DFT results

formula, space group, case, method, remark, result, lab value
cadmium-doped GaSb (10^19.3 cm⁻³) codoped with selenium (10^18.3 cm⁻³) and grown at T = 400 °C with anion share 0, -, -, HSE (33% exact exchange) defect energies in mass action, -, log10 of the holes per cm³ 19.25; log10 of the compensating charge per cm³ 16.11; supersaturation 0.211 eV, -
KAg₂Cu₃S₃, "Cmcm, No. 63", -, r2SCAN, -, volume 19 Å³ per atom, -
Zn recoil in GaN under +0.8% strain, -, -, VASP (LDA), -, least electron energy that displaces 340 keV; energy of the Frenkel pair 8.11 eV; barrier against return 0.624 eV; pair's relaxation volume 12.4 Å³, -
RaCuP, "P6₃/mmc, No. 194", -, r2SCAN+rVV10, -, magnetic moment 0.0 μB per atom, -
Na₄MgHgF₈, "Immm, No. 71", -, r2SCAN+rVV10, -, density 3.94 g/cm³; energy above competing phases 68 meV/atom; cohesive energy 3.84 eV/atom, -
LaZrGe(001), "I4/mmm, No. 139", -, RPBE, "on (001), nearest to La", energy of NH3's fragments side by side in RPBE -1.05 eV, -
Tl₂Cd₂O₃, "P2₁/c, No. 14", -, r2SCAN+rVV10, -, formation energy -0.9 eV per atom, -
Tb2Cu2Te, P-6m2, (0001) surface, RPBE, -, barrier to splitting adsorbed NH3 in RPBE 1.26 eV; barrier to splitting gaseous NH3 in RPBE 0.46 eV; energy of NH3's fragments side by side in RPBE -1.04 eV; transition-state energy for splitting NH3 in RPBE 0.46 eV; adsorption energy of whole NH3 in RPBE -0.80 eV, -
NaHSeO₄, "P2₁/c, No. 14", -, r2SCAN, -, density 3.07 g/cm³; energy above competing phases -8 meV/atom; cohesive energy 3.62 eV/atom, -
GeNbS, P4/nmm, (111) surface, r2SCAN+rVV10, -, surface energy 0.8 J/m², -
KPtSb(11-22), "P6₃/mmc, No. 194", -, r2SCAN+rVV10, -, surface energy 0.5 J/m², -
"TiN: the TiN(001) surface with 1 Cl and 2 H added, and 1 N removed, structure 0fa30d", -, -, r2SCAN, -, energy from the start -0.73 eV, -
ScMg₂Al₂₀, "Amm2, No. 38", -, r2SCAN, -, volume 17 Å³ per atom, -
BaY₂Au₃Si₃(0001), "P-6m2, No. 187", -, PBE, -, work function 1.5 eV, -
1.4 µm thick Al₃InAs₄ layer with a doping concentration of 3 × 10¹⁶ cm⁻³, -, -, PBEsol, -, energy above the binaries 8.6 meV per atom, -
CH₂-bridged silicon dimer terminated by H₃CO (left) and H (right), -, -, PBE, -, strain and crowding energy 0.26 eV per dimer; ionisation energy 3.62 eV, -
BaCuSi, P63/mmc, (10-11) surface, r2SCAN, -, surface energy 0.8 J/m², -
"NV⁻ in (+0.6, +0.6, 0)%-strained diamond with a back-site germanium impurity", -, -, "Our DFT code (PBE, 216 sites)", -, zero-field splitting D 2015 MHz; contact coupling a of ¹³C at C1 150 MHz; dipolar coupling b of ¹³C at C1 26.0 MHz, -
"hBN:C,O,Be [C_B at (-1,0), (1,2) + C_N at (0,1), (1,1) + O_N at (-1,1) + Be_B at (-1,1), strain ε = (+1%, 0%)]", -, -, r2SCAN Berry phase and orbital centroids, -, Stark dipole 15.2 D, -
chromatite (CaCrO₄), -, -, r2SCAN+rVV10, -, formation energy -2.6 eV per atom, formation enthalpy = -1379 kJ/mol (tetragonal)
CsBaPt₄, "F-43m, No. 216", -, r2SCAN, -, volume 22 Å³ per atom, -
Ca6Sn2ON, Fm-3m, -, r2SCAN, -, magnetic moment 0.0 μB per atom, -
Y2MoN3, Immm, -, r2SCAN, -, formation energy -1.4 eV per atom, -
Er3Pt2, P-3m1, (10-10) surface, r2SCAN, -, surface energy 1.2 J/m², -